[DFT-r2SCAN] HfNb2P (space group Cmcm, No. 63): maximum first-shell Hf–neighbour separation r_max = 3.505 Å
[DFT-PBEsol] TiCoNi2 (space group P4/mmm, No. 123): frequency of the lowest Γ-point optical mode (negative values denote imaginary frequencies) = 206.8 cm⁻¹
[r2SCAN+rVV10] BaCoF6 (space group R-3m, No. 166): max. atomic spin moment m_s = 3.474 μ_B
[TM] TiSe (space group Pnma, No. 62), -0.8% [001] uniaxial strain: mean density of states in a window of roughly ±0.2 eV centred on E_F = 0.558 states/eV per atom
[DFT-r2SCAN] TaPd2Ni (space group I4/mmm, No. 139): average volume per atom = 14.2 Å³ per atom
[GFN1-xTB (tight binding)] PdNi7Si8 (space group Cm, No. 8), (010) biaxial strain, ε = -1% (remark: doubtful: it relaxed to a cell whose proportions differ from the given one's by over 8%): average volume per atom = 14.1 Å³ per atom
[HSE03] Fe4PtPdNi2 (space group Cmmm, No. 65): calculated bandgap = 0.00 eV
[DFT-PBEsol] Ni2In3 (space group P-3m1, No. 164), -1.5% [11-20] uniaxial strain: mean density of states in a window of roughly ±0.2 eV centred on E_F = 0.330 states/eV per atom, strain-induced change in total energy = 1.437 meV per atom, uniaxial stress (tension positive) = -1.829 GPa
[DFT-PBEsol] RbIn2TiCl6 (space group R3, No. 146), (0001) biaxial strain, ε = +1.5%: mean density of states in a window of roughly ±0.2 eV centred on E_F = 0.687 states/eV per atom, spin polarization near the Fermi level = 100 %, max. atomic spin moment m_s = 0.869 μ_B, strain-induced change in total energy = 0.969 meV per atom, average in-plane normal stress (+ tensile, − compressive) = 0.281 GPa
[DFT-r2SCAN] Al4SiO4 (space group Cmc21, No. 36): E_onset (α = 10 μm⁻¹) = 4.049 eV, optical reflectance for 589 nm light = 12.89 %, optical constant n at 589 nm = 2.120, k (589 nm) = 0.000, optical constant n at 193 nm = 1.523, k (193 nm) = 1.594
[RPA@r2SCAN] MgTiCuGa (space group Pmmm, No. 47) (remark: doubtful: it includes the strain energy of another functional's geometry): E_f = -0.22 eV/atom
[DFT-r2SCAN] Ta3WB3 (space group R3m, No. 160), external pressure of 6 GPa: average volume per atom = 12.6 Å³ per atom